At the DD-r²SCAN level, substitutional Ge on the Si site paired with substitutional C on the Si site in α-quartz SiO2 (in its lowest form at each charge) (remark: not checked against measurements) shows a relaxation volume (charge +1, Fermi level at the valence band top) of -13.8 Å³ and a relaxation volume (charge +1, Fermi level at the conduction band bottom) of 6.8 Å³.